With DFT (PBE), we obtain for the (11-20) surface of NiAuSn2 (P-3m1) (4.2 Å film) a density of states within about 0.2 eV of the Fermi level of 0.433 states/eV per atom. Calculations on PtPdNi2 (Pmmm) with MACE-MPA-0 (machine-learned potential) yield a volume of 13.3 Å³ per atom. Calculations on the V<sub>Au</sub><sup>×</sup> defect (next to 9 Au and 3 Sb) in Au<sub>5</sub>Sb (R32) (supercell size: 24 atoms) with DFT (PBE) (remark: doubtful) yield a density of states within about 0.4 eV of the Fermi level of 0.287 states/eV per atom. With DFT (LDA), we obtain for In<sub>2</sub>Ga<sub>2</sub>AlP<sub>5</sub> (R3m) a hole mass (harmonic mean over directions) of 0.197 m_e.